r²SCAN gives the substitutional Ag-S pair (both on Cu sites) in Cu [Fm-3m, no. 225] (108 sites, pair separation 2.79 Å, site-to-site distance 2.53 Å, zero shared host neighbours) (remark: this method missed its lab check on indium's pairs in Cu and Ag) a binding energy Eb (positive values indicate an attractive interaction) of 0.045 eV.

PBEsol ΔSCF on r2SCAN geometries gives gallium-site copper in α-GaN (charge -2, atom: Ga with 4 N at 1.88 to 1.98 Å, 3.2 Å from the defect) (remark: such values missed their lab check, which had only other elements) a Ga 2p BE shift vs. pristine crystal of -0.95 eV.

rev-vdW-DF2//r2SCAN+rVV10 gives the reaction O-W(NtBu)2(NMe2)* + H2O → O-W(NtBu)(NHtBu)(NMe2)(OH)* (addition across a double bond; following O-H* + W(NtBu)2(NMe2)2 → O-W(NtBu)2(NMe2)* + HNMe2; the grafted W is bonded to one O of the surface) on OH-terminated α-cristobalite SiO2(101) with 4.9 OH nm⁻² as single silanols (calculated in a cell of 1.63 square nanometers) (remark: not checked against measurements) an E(TS) − E(adsorbed reactants) of 0.46 eV, a ΔE‡ relative to separated reactants of -0.26 eV and a backward energy barrier of 0.48 eV.

r2SCAN ΔSCF predicts that oxygen-site carbon neighboring hafnium-site magnesium in monoclinic HfO2 (charge -2, on the O site with 3 Hf at 2.04 to 2.14 Å, atom: Hf with 6 O at 2.13 to 2.19 Å and 1 C at 2.15 Å, 2.1 Å from the defect) (remark: such values missed their lab check, which had only other elements; the frozen core may make Hf's shifts 10 to 20% too large) has a Hf 4f BE shift vs. pristine crystal of -1.22 eV, an initial-state term of ΔEB(Hf 4f) (defective minus perfect crystal) of -0.88 eV and a final-state contribution to the Hf 4f core-level shift relative to the perfect crystal of -0.34 eV.

rev-vdW-DF2//r2SCAN+rVV10 gives the removal of one surface atom as Ag(g) on F adsorbed on clean Ag(100), coverage 3.0 nm⁻² (simulation cell with a 1.33 nm² cross-section parallel to the surface) (remark: not checked against measurements; an upper bound) a lowest-energy removal cost among the sites examined, any ligands taken off the surface of 3.08 eV.

r²SCAN predicts that an O atom (bonded to 1 Ga and 2 Zn; 3.14 Å from the defect) at an O vacancy with one H 2.1 Å away (charge -1; as H on metal; the missing O was bonded to 1 Ga and 3 Zn; the metals nearest to the vacant site are Ga at 1.5 Å, Zn at 1.7 Å, Zn at 1.8 Å, Zn at 2.0 Å and Zn at 3.3 Å) in amorphous indium gallium zinc oxide with an atomic ratio of In:Ga:Zn = 1:1:2 (remark: not checked against measurements; a learned potential made the glass; it may ionize in a larger cell; metals trap two of the electrons, and in HSE06 such forms are almost never as stable as charge +1; without the cell's charged background, about 0.2 eV higher per unit of positive charge; with the core hole its sign may differ) has an initial-state oxygen 1s core-electron binding energy minus its mean value in the film without defects of -0.47 eV and an initial-state O 1s core-level shift (CLS) from the same atom's binding energy in the pristine structure of -0.01 eV.

r2SCAN ΔSCF on r2SCAN+rVV10 geometries predicts that an F atom (bonded to Mo, and to Zn of the surface) of intact adsorbed MoF6 on hydroxylated (0001) surface of wurtzite ZnO with 5.6 bridging OH groups per nm² (surface coverage 0.92 nm⁻²) (remark: its lab check passed, but had no case like this; the slab has an unscreened polarization field; partly dissociated, with a bond stretched by over 18%; the slab's own field lowers the top's lines by roughly 0.2 eV against the substrate's; a bond of the surface opens) has a F 1s binding energy (referenced to the vacuum level of the adsorbate-free surface, calibrated to one measured line) of 687.22 eV.

optB88-vdW//rev-vdW-DF2 gives the reaction Ir(C2H4)2(acac)* → Ir(CH3C(O)CC(CH3)O)(C2H4)2* + H* on Ir(211) precovered with 2.2 B per nm² (1.82 nm² cell, acac: acetylacetonate) (remark: the same calculation in rev-vdW-DF2 missed its lab check on clean surfaces' barriers; it may split as it lands) an activation energy from the adsorbed reactant of 0.65 eV.

r2SCAN+rVV10 predicts that a polar tetragonal (P4mm) KNbO3(001) slab between the (001) faces of two short-circuited vanadium electrodes (16 cation planes thick, ending in NbO2 below and KO above, bcc V strained to fit the film, abrupt single-domain model, polarized away from the top interface, reached by spontaneous reversal from the opposite polarity, at the interface that the polarization points toward) (remark: not checked against measurements; the electrode is strained by up to 5.8%) has a N_contacts/A for O(film)–V(electrode) of 12.7 per nm², a minimum distance between O in the film and V in the electrode of 1.96 Å, a mean separation of film O and electrode V atoms in contact across the interface of 1.96 Å, a N_contacts/A for Nb(film)–V(electrode) of 31.7 per nm², a minimum distance between Nb in the film and V in the electrode of 2.76 Å and a mean separation of film Nb and electrode V atoms in contact across the interface of 2.89 Å.

rev-vdW-DF2 with HSE06 band edges gives palladium at an interstitial site in B20 RuSi (chemical potentials referenced to the elemental phases) (remark: an unsure finite-size correction; a lower state may be missing; not checked against measurements) a defect formation enthalpy with the Fermi energy at midgap of 5.03 eV and a q minimizing the formation energy E_f(q) at EF = Eg/2 above the VBM of 0.00 e.

DD-RSH-CAM predicts that Mo on Mg's site in MgZn3Se4 [P-43m] (an ordered alloy) has a nearest-neighbor Mo-Se distance (charge state -1) of 2.62 Å and a distance of the Mo atom from the lattice site, charge -1 of 0.08 Å.

RPBE on rescaled r2SCAN geometries predicts that nitrogen trapped by the silicon vacancy in cobalt silicide CoSi [P2_13, no. 198] (remark: not checked against measurements) has a log10 of the vacancy concentration per host atom required to trap 50% of the N at 100 °C of -22.5, a log10 of the vacancy concentration per host atom required to trap 50% of the N at 400 °C of -12.5 and a log10 of the vacancy concentration per host atom required to trap 50% of the N at 800 °C of -7.9.

LDA gives HfO2:(Ba,W) in the polar Pca2₁ phase, on 3.12% and 3.12% of cation sites respectively (unstressed, disorder represented by a single Hf30BaWO64 quasirandom cell) (remark: not checked against measurements) an average ion-clamped dielectric constant ε∞ of 5.26.

a mean-field microkinetic model on r2SCAN+rVV10//rev-vdW-DF2 (worse than guessing on published processes) gives thermal ALD of CoAl on Al/Co-terminated CoAl(110) from Co(acac)3, then Al(CH3CH(CH2)CH3)3 (doses: 10 Pa for 2 s then 100 Pa for 10 s, with 5 s purges, acac: acetylacetonate) (remark: this model missed its lab check; the model has no sink for the precursor's carbon, so any that stays limits growth; the slab's lower magnetic state isn't used; no growth of CoAl, with solid Al2O3 favoured; that may be false, as this functional puts deposition too far uphill; not yet steady) a net Al atom uptake per ALD cycle at 400 °C of 0.087 atoms/nm².

PBEsol ΔSCF on r2SCAN+rVV10 geometries predicts that a surface Ti atom (bonded to 8 Si, and to N of the adsorbate; 0.2 Å above the adsorbate-free surface's top heavy atom; one of 2 alike) beside intact adsorbed Hf(NEtMe)4 on clean C54 TiSi2(001) surface (surface coverage 0.64 nm⁻²) (remark: its lab check passed, but had no case like this; the thin slab distorts; the surface is metastable, as it has a lower form; its calibration, in a metal, may not carry over) has a BE(Ti 2p3/2) relative to the Fermi edge with single-line experimental calibration of 454.13 eV.

G0W0@ωB97X-D3(BJ)//ωB97X-D3(BJ) predicts that gaseous Re(NH2) (name: amidorhenium) (remark: not checked against measurements) has an ionization energy of occupied level 1, counted from the highest, degenerate levels grouped of 6.7 eV, an ionization energy of occupied level 2, counted from the highest, degenerate levels grouped of 8.0 eV, an ionization energy of occupied level 3, counted from the highest, degenerate levels grouped of 8.8 eV, an ionization energy of occupied level 4, counted from the highest, degenerate levels grouped of 9.4 eV, an ionization energy of occupied level 5, counted from the highest, degenerate levels grouped of 10.3 eV and an ionization energy of occupied level 6, counted from the highest, degenerate levels grouped of 11.5 eV.

HSE06 on r2SCAN geometries gives 3.0×10²¹ cm⁻³ Mg-doped SiC (polytype 4H, P63mc, Si-site dopant fraction 6.25%) (ordered neutral k-site dopants, 4 C neighbors, undoped-host lattice (r2SCAN), site sym. 3m, w/o SOC) (remark: not checked against measurements; another form is close in energy, and other methods may prefer it; the valence band edge is ill-defined) a calculated center energy of the second-lowest minority-spin in-gap band relative to Ev of 1.82 eV, a calculated bottom of the second-lowest minority-spin impurity band in the forbidden gap, referenced to the valence band top of 1.21 eV, a calculated top of the second-lowest minority-spin impurity band in the gap above the valence band edge of 2.18 eV, a filling of the second-lowest minority-spin impurity band in the gap of 0.0 %, a Mg share of the second-lowest minority-spin impurity band in the gap of 9 % and a weight of the second-lowest minority-spin in-gap impurity band on the atoms neighboring Mg of 69 %.

PBEsol on rescaled r2SCAN geometries predicts that oxygen trapped by the niobium vacancy in niobium nitride Nb2N [P-31m, no. 162] (O coordination: 5 Nb + 2 N) (remark: not checked against measurements) has a vacancy trapping energy of interstitial oxygen neglecting zero-point energy (positive when trapping is favorable) of 1.19 eV and an energy released when the vacancy captures an interstitial O atom (positive if exothermic, with r²SCAN zero-point correction) of 1.18 eV.

PBEsol ΔSCF on r2SCAN+rVV10 geometries gives a surface In atom (bonded to 5 O, and to Cl of the adsorbate; 0.9 Å below the adsorbate-free surface's top heavy atom; one of 2 alike) beside reacted BCl3 (split into BCl2 (on O) and Cl (on In)) on clean In2O3(111) (bixbyite, space group Ia-3) (surface coverage 0.56 nm⁻²) (remark: its lab check passed, but had no case like this; other products may be lower) an In 3d5/2 BE shift from the substrate signal of 0.28 eV.

r2SCAN+rVV10 with PBEsol's Born charges and ε∞ gives GdScO3 perovskite (film orientation: (110), biaxial strain: 0%, space group: P-1, axes: pseudocubic with a ≤ b, single domain, fixed strain, 0 K) (remark: not checked against measurements) a static relative permittivity εr (lowest principal value) of 21.2, an intermediate principal value of the static permittivity tensor of 25.7 and a largest principal static dielectric constant of 29.2.

HSE06 predicts that S on O's site in HfZrO4 [Pc] (on the O site with 2 Hf + 2 Zr neighbours at a mean 2.19 Å, net spin 0 μB at charge +4 and 1 μB at charge +3, in a metastable form at charge +3) (remark: it has rearranged away from the named sites; one charge is never the lowest (negative U); the host also self-traps holes; such energies were too low in their lab check) has a vertical emission energy for radiative capture of a hole by the defect in charge state +3 of 0.07 eV and an E_abs for hole photoemission to the valence band from q = +4 (vertical) of 4.92 eV.

harmonic transition-state theory on optB88-vdW//rev-vdW-DF2 predicts that Si(CH3)2(CHCH2)* dissociating to Si(CH3)2* + CH2CH* on Al/Cu-terminated η2 CuAl(001) in the b < c < a axis convention (remark: the same calculation in rev-vdW-DF2 missed its lab check on barriers) has a decadic logarithm of the forward rate coefficient in s⁻¹ at 200 °C of -3.1, a decadic logarithm of the forward rate coefficient in s⁻¹ at 300 °C of 0.1, a decadic logarithm of the forward rate coefficient in s⁻¹ at 400 °C of 2.3 and a log10 of the reverse rate constant in s⁻¹ at 300 °C, per site at unit coverages of 5.6.

rev-vdW-DF2 predicts that the Ge adatom defect in free-standing monolayer h-BN (remark: not checked against measurements) has a formation energy when neutral (from diamond-structure Ge) of 3.18 eV.

r²SCAN predicts that Ni on In's site at the In core of the 90° Shockley partial in InP [F-43m] (Burgers vector 1/6⟨112⟩, line along ⟨110⟩, glide plane (111), core structure: glide set, with the double-period reconstruction, one defect per 16.7 Å of line) (remark: this method missed its lab check in Si; includes the potential of a charged line, which depends on the cell) has a defect–dislocation binding energy at EF = EV + 0.54 eV, positive for attraction of 0.98 eV and a defect–dislocation binding energy at EF = EV + 1.03 eV, positive for attraction of 0.32 eV.

r2SCAN+rVV10 gives a free-standing (-111) film of 6 cation layers cut from monoclinic (P21/c) ZrO2 (bare, doped with 2 Dy for Zr and 1 O vacancy per 44 Å² cell, dopants in the second cation layer) (remark: this method missed its lab check; includes a move of the O vacancy to the surface) a Dy segregation energy relative to the film center, negative when favorable of -0.550 eV per Dy.

r²SCAN predicts that a Zn atom (bonded to 3 O and 1 H; to 4 O without the defect; 1.77 Å from the defect) at an O vacancy holding one H (charge +1; as H on metal; the missing O was bonded to 1 In, 1 Ga and 1 Zn; nearest metals Ga at 1.9 Å, Zn at 2.2 Å, Zn at 2.7 Å, In at 3.0 Å and Ga at 3.7 Å) in amorphous indium gallium zinc oxide with an atomic ratio of In:Ga:Zn = 2:1:2 (remark: not checked against measurements; a learned potential made the glass; without the cell's charged background, about 0.2 eV higher per unit of positive charge; with the core hole its sign may differ) has an initial-state zinc 1s core-electron binding energy minus its mean value in the film without defects of 0.62 eV and an initial-state Zn 1s core-level shift (CLS) from the same atom's binding energy in the pristine structure of 0.56 eV.

r2SCAN ΔSCF on r2SCAN+rVV10 geometries predicts that a C atom (bonded to 3 H and Ga, and to Al of the surface; C-Ga 2.10 Å, C-surface Al 2.08 Å) of intact adsorbed GaMe3 on F-covered AlN(0001) (3 F per 4 topmost Al) (surface coverage 1.00 nm⁻²) (remark: not checked against measurements; the slab has an unscreened polarization field; at best metastable, as a reacted form is lower; a bond of the surface opens) has a ΔEB(C 1s) relative to gas-phase TMGa (C bound to 3 H and Ga) of 0.20 eV, a ground-state (initial-state) contribution to the C 1s CLS relative to C bonded to 3 H and Ga in gas-phase GaMe3 of 1.57 eV and a relaxation part of the C 1s core-level binding-energy shift relative to C with 3 H and Ga neighbors in isolated gas-phase GaMe3 of -1.37 eV.

HSE06 predicts that potassium at an interstitial site in rutile GeO2 [P4_2/mnm, no. 136] (in the energetically most favorable arrangement on its migration route) (remark: not checked against measurements) has a V_rel (q = +1, EF = VBM) of 27.1 Å^3 and a relaxation volume ΔV_rel of the +1 charge state, Fermi energy at the conduction band edge of 35.5 Å^3.

HISS predicts that germanium dangling bond with two Ge neighbors and one O neighbor, near the interface between Ge(001) and HfO2 (0.4 Å into the Ge from interface 2, the lower (001) face of Ge against HfO2, total charge -1, reaction: Ge-H + H in a bond of the channel → bare Ge + H2) (remark: one path at one site in one model; the bonds that change differ from those named; may include a change elsewhere in the stack; the products have a lower arrangement; not checked against measurements) has a barrier height for the reverse reaction of 1.54 eV.

r²SCAN gives an In atom (bonded to 5 O at 2.07 to 2.19 Å) in amorphous indium gallium zinc oxide with an atomic ratio of In:Ga:Zn = 2:3:1 (defect-free, melt-quenched sample 8) (remark: such values missed their lab check, which had only other elements; a learned potential made the glass) a C_Q(¹¹⁵In) of 184 MHz and an EFG tensor asymmetry of 0.85.

r2SCAN on r2SCAN+rVV10 geometries gives a Cl atom (in Cl2Hf; bonded to Hf, and to Ta of the surface; one of 2 alike) of reacted HfCl4 (split into Cl2Hf (on Ta) and 2 × Cl (on Ta)) on bare θ-TaN(0001), ending in Ta (surface coverage 1.12 nm⁻²) (remark: the surface is metastable, as it has a lower form; other products may be lower) a Cl Bader charge (ground state) of -0.70 e, a Q_Bader of Cl (final state, incl. core-hole charge) of -0.08 e, a ΔN_Bader of the adsorbate (core-hole state minus ground state, overestimates charge transfer) of 0.69 and a spread of the Cl 2p3/2 initial-state shifts across like atoms (highest minus lowest) of 0.09 eV.

BEEF-vdW on rev-vdW-DF2 geometries gives an ordered monolayer of the phosphonic acid C6H7O3P (R-PO(OH)2 → RPO3H* + ½ H2, R = phenyl) on bare Pt(111) (remark: not checked against measurements; a small difference, which magnifies errors) a grafting energy per additional molecule between grafting densities of 3.75 and 4.28 nm⁻² (negative = favourable) of 0.6 eV.